- Al4P2AsSb (P-42m): SevenNet-0 (machine-learned potential) lowest ω_opt(Γ) (< 0 if imaginary) 92.51 cm⁻¹
- Si3GeN4SeO (P1), -1.5% biaxial strain in the (100) plane: revTPSS effective mass of electrons 0.68 m_0
- Cd4PTe2Br (Pmm2), +2.4% uniaxial strain along [100], other dimensions held: HSE03 calculated band-gap energy 0.90 eV
- cubic calcium fluoride, +2.4% biaxial strain in the (001) plane, other dimensions held: DFT (PBEsol) strain energy per atom 9.334 meV per atom, half-trace of the in-plane stress tensor (compression negative) 4.580 GPa
- wurtzite InSb (P63mc): vdW-DF-C09 (remark: doubtful) shear modulus (VRH average) 17.04 GPa, E_Hill 45.12 GPa, elastic modulus C11 66.07 GPa, elastic modulus C12 36.35 GPa, elastic modulus C13 23.92 GPa, elastic modulus C33 82.90 GPa; vs experimental value: InSb (F-43m): shear modulus 23 GPa (isotropic average); InSb (zincblende, F-43m): Young's modulus 61.9 GPa (isotropic polycrystal average)
- Na2CoV3O10 (Pm): PBE+U calculated E_CBM − E_VBM over the mesh k-points only (may exceed the true E_g, taken as 0 if below 0.1 eV) 1.05 eV
- Na2LaLuS4 (C2/m): MACE-MPA-0 (machine-learned potential) shear modulus (VRH average) 23.28 GPa, E_Hill 58.01 GPa, Poisson's ratio from the Hill-averaged bulk and shear moduli 0.246, longitudinal sound speed in the polycrystalline material 4.047 km/s, transverse elastic wave velocity in the polycrystal 2.348 km/s, Debye temperature (elastic) 269.0 K
- LiAs (lithium monoarsenide) (P63/mmc): DFT (PBEsol) theoretical density 4.232 g/cm^3, average nearest-neighbour interatomic distance 2.477 Å, unit-cell parameter a 3.945 Å, length of lattice vector c 4.767 Å, average of the 8 shortest interatomic distances from the Li site 2.524 Å; vs experimental value: LiAs (monoclinic, P21/c): density 3.77 g/cm³ (X-ray)
- Ba3Nb2VO9 (P-3m1): PBE+U unit-cell parameter a 5.853 Å, length of lattice vector c 7.187 Å
- TeSe (P3221), +0.8% biaxial strain in the (0001) plane: DFT-LDA lowest ω_opt(Γ) (< 0 if imaginary) 44.13 cm⁻¹
- PbCaTi2O6 (R3m), -3% biaxial strain in the (0001) plane: PET-MAD-S 1.6 (machine-learned potential) strain energy per atom 23.53 meV per atom, half-trace of the in-plane stress tensor (compression negative) -10.97 GPa
- SrMgTi2O6 (I-42m): rigid-ion Morse (force field) cell volume per atom 11.3 Å³/atom